First-principles data

* tetragonal SnLa2Se [I41/amd]: HSE06 κ-weighted median phonon MFP (HSE06, BTE, 300 K) 42.6 nm, HSE06-BTE ratio of four-phonon to total scattering for heat-conducting modes at T = 300 K 15.2 %
* cavoite (V3CaO7): HSE06 κ-weighted median phonon MFP (HSE06, BTE, 300 K) 27.9 nm, HSE06-BTE ratio of four-phonon to total scattering for heat-conducting modes at T = 300 K 11.6 %, fraction of bulk lattice thermal conductivity retained at a grain size of 50 nm at 300 K (HSE06) 63.5 %
* α-MnMoO4-type VCrO4 [C2/m]: HSE06 κ-weighted median phonon MFP (HSE06, BTE, 300 K) 78.4 nm, HSE06-BTE ratio of four-phonon to total scattering for heat-conducting modes at T = 300 K 11.0 %, fraction of bulk lattice thermal conductivity retained at a grain size of 50 nm at 300 K (HSE06) 46 %
* monoclinic Cu2YO4 [C2/c]: HSE06 κ-weighted median phonon MFP (HSE06, BTE, 300 K) 72.0 nm, HSE06-BTE ratio of four-phonon to total scattering for heat-conducting modes at T = 300 K 2.6 %
* C5A3 (Al6Ca5O14): HSE06 κ-weighted median phonon MFP (HSE06, BTE, 300 K) 24.1 nm, HSE06-BTE ratio of four-phonon to total scattering for heat-conducting modes at T = 300 K 14.5 %
* cubic Cr2MgS4 [Fd-3m]: HSE06 κ-weighted median phonon MFP (HSE06, BTE, 300 K) 138.8 nm, HSE06-BTE ratio of four-phonon to total scattering for heat-conducting modes at T = 300 K 4.4 %
* tavorite VPO4F: HSE06 κ-weighted median phonon MFP (HSE06, BTE, 300 K) 27.8 nm, HSE06-BTE ratio of four-phonon to total scattering for heat-conducting modes at T = 300 K 11.3 %, fraction of bulk lattice thermal conductivity retained at a grain size of 50 nm at 300 K (HSE06) 60.5 %
* Ca3MnO4 [C2/m]: HSE06 κ-weighted median phonon MFP (HSE06, BTE, 300 K) 7.2 nm, HSE06-BTE ratio of four-phonon to total scattering for heat-conducting modes at T = 300 K 19.0 %
* AgIn3Sb2Te2 [P-4m2]: HSE06 κ-weighted median phonon MFP (HSE06, BTE, 300 K) 80.1 nm, HSE06-BTE ratio of four-phonon to total scattering for heat-conducting modes at T = 300 K 23.4 %
* GeV3O9 [Cc]: HSE06 κ-weighted median phonon MFP (HSE06, BTE, 300 K) 7.6 nm, HSE06-BTE ratio of four-phonon to total scattering for heat-conducting modes at T = 300 K 34.0 %
* orthorhombic ZrGd2O5 [Cmcm]: HSE06 κ-weighted median phonon MFP (HSE06, BTE, 300 K) 67.9 nm, HSE06-BTE ratio of four-phonon to total scattering for heat-conducting modes at T = 300 K 4.7 %
* cubic Ni2GeO4 [Fd-3m]: HSE06 κ-weighted median phonon MFP (HSE06, BTE, 300 K) 188.6 nm, HSE06-BTE ratio of four-phonon to total scattering for heat-conducting modes at T = 300 K 3.4 %
* monoclinic VY2O5 [C2/c]: HSE06 κ-weighted median phonon MFP (HSE06, BTE, 300 K) 19.2 nm, HSE06-BTE ratio of four-phonon to total scattering for heat-conducting modes at T = 300 K 6.1 %
* rhombohedral CaTiVP3O12 [R3c]: HSE06 κ-weighted median phonon MFP (HSE06, BTE, 300 K) 26.6 nm, HSE06-BTE ratio of four-phonon to total scattering for heat-conducting modes at T = 300 K 22.8 %
* Ca2V3O8 [C2/m]: HSE06 κ-weighted median phonon MFP (HSE06, BTE, 300 K) 26.8 nm, HSE06-BTE ratio of four-phonon to total scattering for heat-conducting modes at T = 300 K 5.5 %
* mcbirneyite (V2Cu3O8): HSE06 κ-weighted median phonon MFP (HSE06, BTE, 300 K) 29.2 nm, HSE06-BTE ratio of four-phonon to total scattering for heat-conducting modes at T = 300 K 10.2 %
* CuInF6 [R-3]: HSE06 κ-weighted median phonon MFP (HSE06, BTE, 300 K) 26.3 nm, HSE06-BTE ratio of four-phonon to total scattering for heat-conducting modes at T = 300 K 11.4 %
* Sc2CuSe [Cmcm]: HSE06 κ-weighted median phonon MFP (HSE06, BTE, 300 K) 10.8 nm, HSE06-BTE ratio of four-phonon to total scattering for heat-conducting modes at T = 300 K 10.9 %
* triclinic FeSrN2 [P-1]: HSE06 κ-weighted median phonon MFP (HSE06, BTE, 300 K) 20.0 nm, HSE06-BTE ratio of four-phonon to total scattering for heat-conducting modes at T = 300 K 9.0 %
* orthorhombic SrSi6N8 [Imm2]: HSE06 κ-weighted median phonon MFP (HSE06, BTE, 300 K) 22.3 nm, mean phonon thermal conductivity κph at 300 K for isotopically pure material (Boltzmann transport, HSE06) 14.56 W/m-K, HSE06-BTE ratio of four-phonon to total scattering for heat-conducting modes at T = 300 K 9.1 %
* monoclinic CoCaSi2O6 [C2/c]: HSE06 κ-weighted median phonon MFP (HSE06, BTE, 300 K) 21.5 nm, HSE06-BTE ratio of four-phonon to total scattering for heat-conducting modes at T = 300 K 8.2 %
* double perovskite MoNiBa2O6: HSE06 κ-weighted median phonon MFP (HSE06, BTE, 300 K) 29.3 nm, HSE06-BTE ratio of four-phonon to total scattering for heat-conducting modes at T = 300 K 7.5 %
* orthorhombic FeBa2TlO5 [Cmc21]: HSE06 κ-weighted median phonon MFP (HSE06, BTE, 300 K) 4.9 nm, HSE06-BTE ratio of four-phonon to total scattering for heat-conducting modes at T = 300 K 17.0 %
* orthorhombic VSO4 [Cmcm]: HSE06 κ-weighted median phonon MFP (HSE06, BTE, 300 K) 31.6 nm, HSE06-BTE ratio of four-phonon to total scattering for heat-conducting modes at T = 300 K 10.7 %, fraction of bulk lattice thermal conductivity retained at a grain size of 50 nm at 300 K (HSE06) 57.1 %
* delafossite FeCuO2 [R-3m]: HSE06 κ-weighted median phonon MFP (HSE06, BTE, 300 K) 125.9 nm, HSE06-BTE ratio of four-phonon to total scattering for heat-conducting modes at T = 300 K 10.5 %
* orthorhombic V3MgO7 [Pnma]: HSE06 κ-weighted median phonon MFP (HSE06, BTE, 300 K) 8.2 nm, HSE06-BTE ratio of four-phonon to total scattering for heat-conducting modes at T = 300 K 17.7 %
* trigonal CrYTeO6 [P-31c]: HSE06 κ-weighted median phonon MFP (HSE06, BTE, 300 K) 53.9 nm, HSE06-BTE ratio of four-phonon to total scattering for heat-conducting modes at T = 300 K 2.8 %
* cubic NiMg3O4 [Pm-3m]: HSE06 κ-weighted median phonon MFP (HSE06, BTE, 300 K) 198.7 nm, HSE06-BTE ratio of four-phonon to total scattering for heat-conducting modes at T = 300 K 5.8 %
* 2H delafossite CrCuO2: HSE06 κ-weighted median phonon MFP (HSE06, BTE, 300 K) 209.7 nm, HSE06-BTE ratio of four-phonon to total scattering for heat-conducting modes at T = 300 K 9.8 %
* ZrMoN2 [Pnma]: HSE06 κ-weighted median phonon MFP (HSE06, BTE, 300 K) 17.3 nm, HSE06-BTE ratio of four-phonon to total scattering for heat-conducting modes at T = 300 K 5.1 %
* tetragonal AgPd5Te [P4/mmm]: HSE06 κ-weighted median phonon MFP (HSE06, BTE, 300 K) 9.0 nm, HSE06-BTE ratio of four-phonon to total scattering for heat-conducting modes at T = 300 K 8.0 %
* cubic Ga8Os3Lu3Sb [Pm-3m]: HSE06 κ-weighted median phonon MFP (HSE06, BTE, 300 K) 24.7 nm, HSE06-BTE ratio of four-phonon to total scattering for heat-conducting modes at T = 300 K 6.7 %